Crystal & Space group & Functional & Remark & Result \\
\hline
monoclinic C$_{10}$H$_6$Cu$_3$N$_{16}$O$_4$ & P2$_1$/c & HSE06 & - & largest sphere-integrated Cu moment magnitude 0.70 μ_B \\
orthorhombic FeSbTe & Pmn2$_1$ & r2SCAN with spin–orbit coupling & - & orbital contribution to the Fe magnetic moment with spins oriented along the c axis 0.061 μ_B; orbital contribution to the Te magnetic moment with spins oriented along the c axis -0.003 μ_B; Fe orbital magnetic moment (spin quantization axis along b) 0.073 μ_B; Te orbital magnetic moment (spin quantization axis along b) -0.001 μ_B \\
rhombohedral Cd$_4$HgSe$_5$ & R3m & r2SCAN+rVV10 & - & first-order pressure coefficient of the electronic gap 32.9 meV/GPa; calculated slope of E$_g$ versus the natural logarithm of volume -1.78 eV; calculated direct-gap volume deformation potential a$_V$ -1.78 eV; bulk modulus −V(∂P/∂V) 53.9 GPa \\
monoclinic Ga$_6$NbSc$_5$ & C2/m & r2SCAN & metallic, and in good metals electrons carry most of the heat & B/G 1.91; P-wave velocity V$_P$ 5.24 km/s; shear wave velocity 2.91 km/s; v$_m$ 3.24 km/s; Debye temperature 368 K; lower limit of lattice thermal conductivity 0.89 W/(m·K) \\
m-gallium telluride & - & r2SCAN+rVV10 & - & density of states effective mass of holes 0.96 mₑ; VB effective density of states at 300 K 2.3e+19 cm⁻³; energy offset between the first and second valence bands 0.18 eV \\
trigonal NbSeTe & P3m1 & r2SCAN+rVV10 & - & partial DOS of Nb 4d states at E$_F$ per eV and Nb atom 1.48; partial DOS of Te 5s states at E$_F$ per eV and Te atom 0.012; partial DOS of Te 5p states at E$_F$ per eV and Te atom 0.24; partial DOS of Se 4p states at E$_F$ per eV and Se atom 0.32 \\
La2AlSb4 & P-4m2 & r2SCAN+rVV10 & - & CIE 1976 lightness 71; a* -2; CIELAB yellow-blue coordinate b* -6; chroma in the CIE L*a*b* colour space 6 \\
orthorhombic Al$_4$PdSr & Pmma & r2SCAN & - & CIE 1976 lightness 82; a* 1; CIELAB yellow-blue coordinate b* -3; chroma in the CIE L*a*b* colour space 3 \\